formula  system  method  remark  ΔE_B(Zn 2p) with respect to the pristine-film Zn average [eV]
a-InGaZnO₄  Zn atom (neighbours O at 1.95, 1.96, 2.04 and 2.10 Å; nearest metal Zn at 2.89 Å; 2.23 Å from the defect) at an O vacancy (charge +2; the missing O was bonded to 1 In, 1 Ga and 2 Zn; nearest metals Zn at 2.2 Å, Zn at 2.4 Å, Ga at 2.5 Å, In at 2.6 Å and Ga at 3.5 Å)  HSE06 ΔSCF on r2SCAN geometries  not checked against measurements; a learned potential made the glass; without the cell's charged background, about 0.2 eV higher per unit of positive charge  0.56